DFT results

GAM gives TiIrAu [C2/m] (remark: doubtful: it includes the strain energy of another functional's geometry) an enthalpy of formation of -0.3 eV/atom.